DFT results

V2Mo2Al3 [R-3m] | LDA | density of states within about 0.4 eV of the Fermi energy: 0.644 states/eV per atom
Ta2W3CrN6 [C2/m] | MS-B86bl | density of states within about 0.4 eV of the Fermi energy: 0.385 states/eV per atom
Ir2Sn [Pnma] | r²SCAN | density of states within about 0.4 eV of the Fermi energy: 0.495 states/eV per atom
Ti5NbC3 [C2/m], Ag_Ti defect (site 2 of 4), 1 out of 20 | GGA-PBEsol | density of states within about 0.4 eV of the Fermi energy: 0.642 states/eV per atom
HfZrIr4Zn2 [P4/mmm], Ti_Zr defect, 1 out of 4 | SOGGA (remark: doubtful) | density of states within about 0.4 eV of the Fermi energy: 0.203 states/eV per atom
Co3Zn2Ge2 [R-3m], Pd substituting for Co (11-fold site), 1 in 12 | r²SCAN+rVV10 | density of states within about 0.4 eV of the Fermi energy: 0.589 states/eV per atom
CoAg4Al3 [Pmm2], Pd_Co defect, 1 out of 4 | WC | density of states within about 0.4 eV of the Fermi energy: 0.424 states/eV per atom
TaNbPt2Si2 [Pmn21] | OFR2 | density of states within about 0.4 eV of the Fermi energy: 0.534 states/eV per atom